First-principles data

the (31-41) twin boundary in hcp Zr was studied in DFT-r2SCAN (remark: not checked against measurements; r2SCAN puts another bulk phase lower; a lower structure may exist; may depend on the cell's size; the boundary is a wide layer), where its ideal work of separation referenced to relaxed pristine surfaces equals 3.09 J/m^2.